Ru5Si in P2/m was studied in DFT-r2SCAN (remark: doubtful: the cells may differ in a second way, such as a distortion that only some of them made, so their differences needn't come from the stated change), where its length of lattice vector c equals 6.046 Å.

As substituting for Sb (site 1 of 3) in BiSb3S6 in P21/m (16.7% As) was studied in DFT-HSE06 (remark: doubtful), where its length of lattice vector c equals 12.00 Å.